DFT results

C49 ZrSi₂, (001) face, 5.5 Å thick by PET-OMAD-S (machine-learned potential) => γ_surf 1.80 J/m²
AlB₂P₃ (P3m1, No. 156), Pb substituting for Al (Pb_Al), on 1 of 4 sublattice sites by PBE+D3 (remark: doubtful: it includes the strain energy of another functional's geometry) => substitutional energy 2.80 eV
Hf₂S₂SeTe (Pm, No. 6), 2D sheet, number of layers: 1 by rev-vdW-DF2 => E_f -1.32 eV/atom
Ru, (0001)-oriented film, thickness ~13 Å, Pt replacing the outermost Ru atoms by PBEsol => DOS within ~0.2 eV of E_F 0.950 states/eV per atom